[DFT (PBEsol)] TiNbGe (space group P-62m) (remark: doubtful): ρ_ph(300 K) in the ab plane = 101.9 μΩ cm, ρ_ph(300 K) along c = 164.3 μΩ cm, EPC constant λ = 0.392, electron mean free path at 300 K = 2.566 nm